At the rev-vdW-DF2 level, CuSnO2 [P4mm] (biaxially strained by -2.4% in the (001) plane) shows an average Fermi velocity of 5.170 10⁵ m/s, an energy relative to the unstrained structure of 11.98 meV per atom and an avg. in-plane stress (+ = tension) of -5.360 GPa.